Compound	Symmetry	Case	Theory	Net spin on all the Al atoms [electrons]	Net spin on all the O atoms [electrons]	Net spin on all the Ta atoms [electrons]
α-Al2O3	R-3c	Ta on Al's site, charge +1, spin 1/2, about C1 symmetry	HSE06	0.03	0.25	0.72